Task: estimate the r2SCAN+rVV10 result for a free-standing (101) slab of tetragonal (P42/nmc) Hf0.5Zr0.5O2 with 8 cation layers (alternating Hf/Zr planes, 2 F substituting for each of 4 O per 45 Å² per side, indexed to a 3.6 × 3.6 × 5.2 Å cell) (remark: not checked against measurements; the film left that phase as it relaxed, and what it became depends on the search).
Answer: effective coordination number in cation layer 7, counted from the surface with the higher vacuum level 6.6 and effective coordination number in cation layer 8, counted from the surface with the higher vacuum level 6.3

Q: What does r2SCAN+rVV10 give for a free-standing (011) film of 8 cation layers cut from polar orthorhombic (Pca21) ZrO2 (polar axis c, at -1.5% biaxial strain, bare, faces named by its polarization as cut) (remark: not checked against measurements; the film left that phase as it relaxed, and what it became depends on the search)?
A: The effective coordination number CN_eff for cation plane 7, starting from the surface with positive polarization charge is 6.6 and the effective coordination number CN_eff for cation plane 8, starting from the surface with positive polarization charge is 5.7.

Q: What does r2SCAN+rVV10 give for an isolated slab with 8 metal-atom layers built from bulk ferroelectric Pca21 HfO2 in the (011) orientation (P along [001], double-sided H2O adsorption (2 per face) with 1 H⁺ removed at P+ and re-adsorbed at P−, all per 37 Å² cell) (remark: not checked against measurements)?
A: The effective coordination number CN_eff for cation plane 7, starting from the surface with positive polarization charge is 6.7 and the effective coordination number CN_eff for cation plane 8, starting from the surface with positive polarization charge is 6.2.

Q: What does r2SCAN+rVV10 give for a (210) slab in vacuum with 16 cation layers cleaved from bulk rock-salt MgO (space group Fm-3m) ((2×1) surface cell of 39 Å², 2 HF adsorbed per side) (remark: not checked against measurements)?
A: The effective coordination number in cation layer 7 from the surface, averaged over both faces is 6.0 and the effective coordination number in cation layer 8 from the surface, averaged over both faces is 6.0.